Simulation summary

1. AuCu3-type TmIn3(111) on rhombohedral CuAlO2(11-20), fit 3: r²SCAN+rVV10 shortest interatomic distance across the interface 2.14 Å, dipole potential step across the interface 0.531 eV